compound & space group & case & functional & lowest zone-center optical phonon frequency (negative if imaginary) [1/cm] \\
\hline
PdNb2O6 & C2/m & - & PBEsol & -235.5 \\
CdBr2 & - & free-standing 2D crystal, -1% uniaxial strain in its plane, at right angles to a shortest lattice vector & PBEsol & 74.97 \\
tetragonal Ni2CuGa & P4/mmm, tetragonal & - & PBEsol & 158.7 \\
monoclinic SnF4 & C2/c, monoclinic & at 4 GPa & r²SCAN+D3(BJ) & 124.0 \\
cubic TaCo4Cu & F-43m, cubic & - & PET-OMat-S (machine-learned potential) & 100.6 \\
tetragonal BaSr2SnO & P4/mmm, tetragonal & - & MACE-MPA-0+D3(BJ) (machine-learned potential) & 62.25 \\
tetragonal Ti4FeRh & P4/mmm, tetragonal & - & SevenNet-0 (machine-learned potential) & 50.32 \\
rhombohedral AlFeO3 & R-3c, rhombohedral & - & PET-OMat-S (machine-learned potential) & -212.2 \\
TiNi2Al5 & P2/m & - & HSE06 & -49.71 \\
rhombohedral Ga2AsPO6 & R3m, rhombohedral & - & MACE-MPA-0+D3(BJ) (machine-learned potential) & 42.35 \\
tetragonal Pt8Ge & I4/mmm, tetragonal & - & PET-OMat-S (machine-learned potential) & 52.35 \\
trigonal MgSc2SnO6 & P-3m1, trigonal & - & MACE-MPA-0+D3(BJ) (machine-learned potential) & 47.90 \\
tetragonal LaPd2Al2 & P4/nmm, tetragonal & +1.5% biaxial strain in the (001) plane, other dimensions held & PET-OMAD-S (machine-learned potential) & 51.58 \\
orthorhombic LaNiGaSi & Cmcm, orthorhombic & - & r2SCAN & 78.44 \\
rhombohedral CaIn2SnO6 & R-3, rhombohedral & - & SevenNet-0 (machine-learned potential) & 109.7 \\
rhombohedral Nb5Al2C2N & R-3m, rhombohedral & - & PET-OMat-S (machine-learned potential) & 72.45 \\